{"formula": "V4MoCr3", "sg": "Pmmm, No. 47", "xc": "LDA (VWN)", "density of states within about 0.4 eV of the Fermi level [states/eV per atom]": 0.976}
{"formula": "L12 scandium trialuminide", "case": "neutral scandium vacancy, 32-site supercell", "xc": "r²SCAN", "density of states within about 0.4 eV of the Fermi level [states/eV per atom]": 0.322}
{"formula": "Ti2CAs", "sg": "R-3m, No. 166", "case": "manganese on the titanium site, on 1 of 14 sublattice sites", "xc": "PBEsol", "density of states within about 0.4 eV of the Fermi level [states/eV per atom]": 0.639}
{"formula": "TiHf2NbO8", "sg": "Pmm2, No. 25", "case": "tantalum on the hafnium site (site 2 of 2), on 1 of 4 sublattice sites", "xc": "PBEsol", "density of states within about 0.4 eV of the Fermi level [states/eV per atom]": 0.162}
{"formula": "ordered PtNi3Ge1.5Si2.5", "sg": "Pm, No. 6", "xc": "HSE06", "density of states within about 0.4 eV of the Fermi level [states/eV per atom]": 0.239}
{"formula": "Hf2TiNi4Si4", "sg": "Immm, No. 71", "xc": "r²SCAN+rVV10", "density of states within about 0.4 eV of the Fermi level [states/eV per atom]": 0.377}
{"formula": "MgCu6Zn6", "sg": "P6/mmm, No. 191", "case": "neutral magnesium-on-zinc antisite defect (15-fold site), 39-site supercell", "xc": "r²SCAN+D3(BJ)", "density of states within about 0.4 eV of the Fermi level [states/eV per atom]": 0.264}
{"formula": "PtSSe", "sg": "P3m1", "case": "P substituting for S (site 3 of 4), 25% P", "xc": "r²SCAN+rVV10", "density of states within about 0.4 eV of the Fermi level [states/eV per atom]": 0.198}
{"formula": "SrCa2YSe4", "sg": "P2/m, No. 10", "case": "neutral strontium interstitial, 32-site supercell", "xc": "r²SCAN", "density of states within about 0.4 eV of the Fermi level [states/eV per atom]": 0.324}
{"formula": "LaRh2P2", "sg": "I4/mmm, No. 139", "case": "neutral rhodium vacancy (5-fold site), 30-site supercell", "xc": "HSE06", "density of states within about 0.4 eV of the Fermi level [states/eV per atom]": 0.317}
{"formula": "CaAu8Al4", "sg": "C2/m, No. 12", "case": "indium on the aluminum site, on 1 of 8 sublattice sites", "xc": "AM05", "density of states within about 0.4 eV of the Fermi level [states/eV per atom]": 0.326}
{"formula": "Sr3Pd4Sn7", "sg": "P-1, No. 2", "case": "silver on the palladium site (5-fold site), on 1 of 8 sublattice sites", "xc": "WC", "density of states within about 0.4 eV of the Fermi level [states/eV per atom]": 0.452}
{"formula": "PtSeTe", "sg": "P-3m1, No. 164", "case": "neutral selenium-on-platinum antisite defect (next to 3 Se and 3 Te), 36-site supercell", "xc": "rVV10", "density of states within about 0.4 eV of the Fermi level [states/eV per atom]": 0.379}
{"formula": "Sc3Ru2In3", "sg": "P-62m", "case": "Cd substituting for In, 1 in 9", "xc": "mTASK", "density of states within about 0.4 eV of the Fermi level [states/eV per atom]": 0.568}
{"formula": "CsCl-type CoSi", "sg": "Pm-3m", "xc": "PBEsol", "density of states within about 0.4 eV of the Fermi level [states/eV per atom]": 0.697, "spin polarisation near the Fermi level [%]": -34.82, "largest spin moment on one atom [μB]": 0.476}
{"formula": "LaIr4B4", "sg": "P42/n, No. 86", "case": "neutral boron vacancy, 36-site supercell", "xc": "HISS", "density of states within about 0.4 eV of the Fermi level [states/eV per atom]": 0.276}
{"formula": "Ta3TeSe5", "sg": "Cm, No. 8", "xc": "HSE06+D3(BJ)", "density of states within about 0.4 eV of the Fermi level [states/eV per atom]": 0.260, "energy of mixing from TaTe2 and TaSe2 in the C2/m structure [meV/atom]": -0.808}
{"formula": "dititanium carbide", "sg": "I41/amd, No. 141", "case": "gallium on the titanium site, on 1 of 16 sublattice sites", "xc": "PBEsol", "density of states within about 0.4 eV of the Fermi level [states/eV per atom]": 0.569}
{"formula": "Cr2MoCo5", "sg": "Cmmm, No. 65", "xc": "PBEsol", "density of states within about 0.4 eV of the Fermi level [states/eV per atom]": 1.312, "shear modulus (Hill average) [GPa]": 137.0, "Young's modulus (Hill average) [GPa]": 354.3, "highest zone-centre vibration of the computed cell [cm⁻¹]": 291.0, "Poisson's ratio (Hill average)": 0.293, "longitudinal speed of sound in a polycrystal [km/s]": 7.037}
{"formula": "Sc2RuCo", "sg": "P4/mmm, No. 123", "case": "palladium on the cobalt site, on 1 of 8 sublattice sites", "xc": "HSE06", "density of states within about 0.4 eV of the Fermi level [states/eV per atom]": 0.359}
{"formula": "TiMoNi2Al4", "sg": "Pmm2", "xc": "HSE06", "density of states within about 0.4 eV of the Fermi level [states/eV per atom]": 0.433}
{"formula": "CaPtPdGa2", "sg": "P4/nmm, No. 129", "xc": "AM05", "density of states within about 0.4 eV of the Fermi level [states/eV per atom]": 0.478}
{"formula": "Mo4Al4B15C", "sg": "Cm, No. 8", "xc": "r²SCAN", "density of states within about 0.4 eV of the Fermi level [states/eV per atom]": 0.267}
{"formula": "MnFe14Ga", "sg": "Cmmm", "case": "neutral Fe vacancy (site 6 of 6), 32-atom cell", "xc": "mBEEF", "density of states within about 0.4 eV of the Fermi level [states/eV per atom]": 0.853, "spin polarisation near the Fermi level [%]": -55.16, "net spin moment of the cell [μB]": 77.51, "largest spin moment on one atom [μB]": 3.486}
{"formula": "MoSi3C4", "sg": "Pmm2, No. 25", "case": "neutral molybdenum vacancy, 32-site supercell", "xc": "r²SCAN", "density of states within about 0.4 eV of the Fermi level [states/eV per atom]": 0.260}
{"formula": "Si3C", "sg": "Cmcm, No. 63", "xc": "r²SCAN", "density of states within about 0.4 eV of the Fermi level [states/eV per atom]": 0.090}
{"formula": "Zr2V3Pt", "sg": "P63/mmc, No. 194", "xc": "r²SCAN+SOC", "density of states within about 0.4 eV of the Fermi level [states/eV per atom]": 0.913}
{"formula": "tungsten diarsenide", "sg": "C2/m, No. 12", "case": "platinum on the tungsten site, 8.33% Pt doping", "xc": "PBEsol", "density of states within about 0.4 eV of the Fermi level [states/eV per atom]": 0.404}
{"formula": "Ti2VC3", "sg": "I4/mmm, No. 139", "case": "nitrogen on the carbon site (next to 5 Ti and 1 V), 6.67% N doping", "xc": "rVV10", "density of states within about 0.4 eV of the Fermi level [states/eV per atom]": 0.392}
{"formula": "Ti4MoC4N", "sg": "R-3m, No. 166", "xc": "OFR2", "density of states within about 0.4 eV of the Fermi level [states/eV per atom]": 0.338}
{"formula": "RhNiCuZn", "sg": "F-43m, No. 216", "case": "cadmium on the copper site, on 1 of 8 sublattice sites", "xc": "HSE06", "density of states within about 0.4 eV of the Fermi level [states/eV per atom]": 0.592}
{"formula": "Ni3Au3Te8", "sg": "R-3m, No. 166", "xc": "PBEsol", "density of states within about 0.4 eV of the Fermi level [states/eV per atom]": 0.616}